cubic Y2O3, Al incorporated on the Y sublattice neighboring Zr incorporated on the Y sublattice, charge state +1, C1 symmetry | RPBE at r2SCAN's lattice (remark: the structure may be metastable in r2SCAN) | average Al–O bond length over 3 bonds to the defect Al 1.844 Å